We ran PBE on GeHf2O6 (space group C2) and found that its shortest center-to-vertex distance in the O coordination polyhedron is 1.759 angstrom and its longest center-to-vertex distance in the O coordination polyhedron is 1.957 angstrom.

We ran r2SCAN on SrLuAl4Ge4 (space group P2/m) (remark: doubtful: it includes the strain energy of another functional's geometry) and found that its E_f is -0.4 eV per atom.

We ran PBEsol on PbSnSeTe (space group P4/mmm) (-1.5% biaxial strain in the (001) plane) and found that its strain energy is 6.326 meV per atom and its average in-plane normal stress (+ tensile, − compressive) is -2.287 GPa.

We ran PET-OMat-S (machine-learned potential) on CuIr3Ni2 (space group P3m1) and found that its E_f is 0.1 eV per atom.

When Ge2SbGaTe5 (space group P3m1) (-0.75% isotropic strain within the (0001) plane) is calculated with LDA, the volume is 27 Å3/atom.

When Hf2Ti3N5 (space group R-3m) (-1% biaxial strain in the (0001) plane) is calculated with PBE, the volume is 10 Å3/atom.

We ran LDA on PtPdSe2S2 (space group P21) (uniaxial [100] strain of +1.5%) (remark: doubtful: it relaxed to a cell whose proportions differ from the given one's by over 8%) and found that its volume is 19 Å3/atom.

When CuAu-ordered InGaSb2 is calculated with AM05, the volume is 32 Å3/atom.

We ran PBE on Al4Te3 (space group R-3m) and found that its density of states N(E) averaged over approximately E_F ± 0.2 eV is 0.402 states/eV per atom.

When CoMg3O4 (space group Pm) is calculated with rigid-ion Morse (force field), the G_VRH is 29.91 GPa, the Young's modulus E in the Hill approximation is 82.69 GPa, the ω_max(Γ) of the simulation cell is 619.4 1/cm, the Poisson's ratio from the Hill-averaged bulk and shear moduli is 0.382, the polycrystalline longitudinal sound velocity is 6.814 km s⁻¹ and the polycrystalline transverse sound velocity is 2.977 km s⁻¹.

When Ti4Si3Ge (space group Pmmm) is calculated with PBEsol, the density of states N(E) averaged over approximately E_F ± 0.4 eV is 0.632 states/eV per atom.

We ran GFN1-xTB (tight binding) on SnGe3 (space group P-3m1) (+1.6% (0001) biaxial strain, out-of-plane dimension fixed) (remark: without LO-TO splitting) and found that its highest Γ-point phonon frequency is 228 1/cm.

We ran PBEsol on CuPt-ordered GaAlAs2 (space group R3m) (at 2 GPa) and found that its lowest ω_opt(Γ) (< 0 if imaginary) is 59.93 1/cm.

When Li2BiNbO6 (space group R-3) is calculated with HSE06@PBE, the calculated band gap E_g is 3.2 eV.

We ran PBEsol on 2H-SiC (space group P63mc) (-0.75% biaxial strain in the (0001) plane) and found that its strain energy is 2.606 meV per atom and its average in-plane normal stress (+ tensile, − compressive) is -4.651 GPa.

When Ca2TiSnO6 (space group Pmm2) (at 8 GPa) is calculated with PBEsol, the volume is 12 Å3/atom.